First-principles data

Compound, Case, Theory, d_min(Zn-Ru) at the Zn solute [angstrom], net atomic charge of the Zn solute (Bader) [e], Voronoi volume of the Zn solute [Å^3]
(21-31) twin boundary in hcp Ru with Zn solute, "most favorable segregation site, 1 solute per 0.93 nm²", r2SCAN meta-GGA, 2.60, 0.29, 15.2